Computed values

formula  space group  case  functional  remark  E_seg at the site nearest the fault plane, negative for binding [eV]
nickel monoaluminide  Pm-3m  Nb substituting for Ni at the (110) antiphase boundary, with a shift of 1/2[1-11], after sliding sideways from the ideal structure  RPBE on r²SCAN geometries  not checked against measurements  -0.449